Computed values

[r2SCAN-L] cubic antiperovskite Ca3GeO (Pm-3m), at 2 GPa: median energy of the optical transitions = 2.211 eV